Calculated properties

Task: estimate the r²SCAN+rVV10 result for the reaction Zr-O + H2O → Zr-OH + H-O of one molecule with one Zr-O bond in amorphous phase of ZrSiO4 (initial state with the molecule next to one 2.07 Å bond chosen for a low-lying saddle point, target Zr bound to 5 O, departing O bound to 3 Zr at 99° and 155° from the bond) (remark: a learned potential made the glass; other bonds change too).
Answer: distance from the attacked Zr to the leaving O 2.07 Å, distance from the attacked Zr to the molecule's O 2.54 Å, distance from the molecule's O to the transferred H 0.99 Å and distance from the leaving O to the transferred H 2.57 Å

Q: What does r²SCAN+rVV10 give for the reaction Zr-O + NH3 → Zr-NH2 + H-O of one molecule with one Zr-O bond in amorphous ZrO2 (at one 2.05 Å bond picked as typical, with the attacked Zr bonded to 7 O, and the leaving O to 3 Zr at angles of 98° and 140° to the bond, with the molecule beside it, before it reacts) (remark: a learned potential made the glass; other bonds change too)?
A: The distance from the attacked Zr to the leaving O is 2.08 Å, the distance from the attacked Zr to the molecule's N is 2.99 Å, the distance from the molecule's N to the transferred H is 1.02 Å and the distance from the leaving O to the transferred H is 3.67 Å.

Task: estimate the r²SCAN+rVV10 result for the reaction Zr-O + H2O → Zr-OH + H-O of one molecule with one Zr-O bond in amorphous phase of Zr2Al2O7 (at one 2.28 Å bond picked as typical, with the attacked Zr bonded to 8 O, and the leaving O to 2 Al and 2 Zr at angles of 99°, 102° and 135° to the bond, with the molecule beside it, before it reacts) (remark: a learned potential made the glass; other bonds change too).
Answer: distance from the attacked Zr to the leaving O 2.34 Å, distance from the attacked Zr to the molecule's O 2.25 Å, distance from the molecule's O to the transferred H 1.01 Å and distance from the leaving O to the transferred H 2.77 Å